Simulation summary

Sc2PtAl3 (P6_3/mmc) was studied in DFT-r2SCAN, where its unscreened Drude plasma energy equals 2.78 eV, its smallest eigenvalue of the unscreened plasma frequency tensor equals 2.23 eV, its energy of the lowest-lying plasmon equals 16.64 eV, its αs (opaque sample) equals 45 %, its VLT (10 nm film) equals 25 % and its hyperbolic spectral bandwidth Δ(ħω) equals 0.00 eV.
CmTeCl (P4/nmm) was studied in r²SCAN+rVV10, where its ΔE_hull equals 0.0 meV per atom, its cohesive energy Ec equals 4.70 eV/atom, its D_calc equals 8.63 g/cc, its total magnetic moment equals 7 μB per formula unit and its E_form (SOC) equals -2.013 eV/atom.
Within DFT-r2SCAN, MgZr6Sb2 (P-62m) is found to have a 4d-projected local density of states at the Fermi level per eV per zirconium atom of 0.85, a 5s-projected local density of states at the Fermi level per eV per antimony atom of 0.003 and a 5p-projected local density of states at the Fermi level per eV per antimony atom of 0.059.
CaLaFeO4 (I4mm) was studied in r²SCAN+U, where its formation energy per atom equals -2.91 eV/atom.